Calculated properties

crystal & system & method & remark & thermochemical threshold energy at 0 K [eV] \\
\hline
the gas-phase dissociative electron attachment e⁻ + SiClBrI → SiClBr⁻ + I & - & B2GP-PLYP-D3(BJ)//ωB97X-D3(BJ) & not checked against measurements & 0.17 \\
gas-phase reaction e + LuBr → Br⁺ + Lu + 2e & - & ωB97M-V//ωB97X-D3(BJ) & not checked against measurements; includes a large, rough spin-orbit shift; an atom's spin-orbit lowering may be too small & 16.56 \\
gas-phase dissociative electron attachment e⁻ + SeH(iPr) → Se(iPr)⁻ + H & - & r2SCAN-D4//ωB97X-D3(BJ) & not checked against measurements & 1.35 \\
gas-phase dissociative electron attachment e⁻ + HfCp2F → HfCp2 + F⁻ & - & ωB97M-V//ωB97X-D3(BJ) & not checked against measurements; a ground state's spin is unsure & 3.55 \\
the gas-phase dissociative ionization e⁻ + TiCl(OH) → TiCl⁺ + OH + 2 e⁻ & - & B2GP-PLYP-D3(BJ)//ωB97X-D3(BJ) & not checked against measurements & 12.30 \\
gas-phase dissociative electron attachment e⁻ + SnMe(OH) → SnMe + OH⁻ & - & ωB97M-V//ωB97X-D3(BJ) & not checked against measurements & 2.21 \\
gas-phase dissociative electron attachment e⁻ + ZrCp2Cl2 → ZrCp2Cl + Cl⁻ & - & B2GP-PLYP-D3(BJ)//ωB97X-D3(BJ) & not checked against measurements & 0.95 \\
the gas-phase dissociative electron attachment e⁻ + TiF4(thf) → TiF3(thf)⁻ (as loosely held pieces) + F & thf: tetrahydrofuran & B2GP-PLYP-D3(BJ)//ωB97X-D3(BJ) & not checked against measurements; a ground state's spin is unsure & 5.29 \\
dissociative electron attachment to gas-phase CoCl2 yielding CoCl⁻ + Cl & - & ωB97M-V//ωB97X-D3(BJ) & not checked against measurements & 2.80 \\
process OBr2(g) + e⁻ → BrO(g) + Br⁺(g) + 2e⁻ & - & PBE0-D3(BJ)//ωB97X-D3(BJ) & not checked against measurements & 12.95 \\
gas-phase ion-pair formation e⁻ + TaCl3(OEt) → TaCl3⁻ + OEt⁺ (rearranged) + e⁻ & - & r2SCAN-D4//ωB97X-D3(BJ) & not checked against measurements; a ground state's spin is unsure & 9.60 \\
the gas-phase dissociative ionization e⁻ + SiH3(NH2) → SiH3⁺ + NH2 + 2 e⁻ & - & B2GP-PLYP-D3(BJ)//ωB97X-D3(BJ) & not checked against measurements & 12.32 \\
the gas-phase dissociative electron attachment e⁻ + MnBr(CO)2 → Mn(CO)2 + Br⁻ & - & CCSD(T)//ωB97X-D3(BJ) & not checked against measurements; spin-contaminated & 0.45 \\
the gas-phase dissociative electron attachment e⁻ + Cu(allyl)2 → Cu(allyl)⁻ (rearranged) + allyl & - & ωB97M-V//ωB97X-D3(BJ) & not checked against measurements & 0.80 \\
gas-phase dissociative electron attachment e⁻ + n-C3F7I → CF3CFCF2I⁻ (as loosely held pieces) + F & parent molecule: heptafluoro-1-iodopropane & r2SCAN-D4//ωB97X-D3(BJ) & not checked against measurements & 1.40 \\
gas-phase dissociative ionization e⁻ + tBu-dad → (CH3)3CNCHCHN⁺ (as loosely held pieces) + tBu + 2 e⁻ & parent molecule: 1,4-di-tert-butyl-1,4-diazabutadiene & B2GP-PLYP-D3(BJ)//ωB97X-D3(BJ) & this method's mean absolute error is over its lab check's limit & 8.87 \\